With SCAN, we obtain for rhombohedral Zr3ON in No. 161 (remark: doubtful: it includes the strain energy of another functional's geometry) a formation energy of -2.01 eV/atom. With r2SCAN, we obtain for cubic IrPdCuGa in No. 216 a formation energy of -0.33 eV/atom. Calculations on monoclinic SrPt2SnAs in No. 11 with rMS-RPBEl (remark: doubtful: it includes the strain energy of another functional's geometry) yield a formation energy of -0.80 eV/atom. With PBEsol, we obtain for CuIn2Se3Cl in Cm a formation energy of -0.54 eV/atom. With PET-OMat-S (machine-learned potential), we obtain for trigonal ordered Cd0.5Hg0.5S in No. 156 a formation energy of -0.38 eV/atom. With PBEsol, we obtain for tetragonal LaRuIrGa2 in No. 119 a formation energy of -0.58 eV/atom. Calculations on a sheet of TaSe2 in Cmce (1 layer) with rVV10 yield a formation energy of -0.63 eV/atom. Calculations on Pd7InGe2 in I4/mmm with OFR2 (remark: doubtful: it includes the strain energy of another functional's geometry) yield a formation energy of -0.49 eV/atom. Calculations on YPdGa in Pnma with SOGGA (remark: doubtful: it includes the strain energy of another functional's geometry) yield a formation energy of -0.91 eV/atom. Calculations on monoclinic CoPd2NiGe8 in No. 5 with PBEsol yield a formation energy of -0.24 eV/atom. With MACE-MPA-0 (machine-learned potential), we obtain for tetragonal CaPd2Au4 in No. 139 a formation energy of -0.42 eV/atom. Calculations on tetragonal MnAlSi in No. 107 with rVV10 yield a formation energy of -0.36 eV/atom.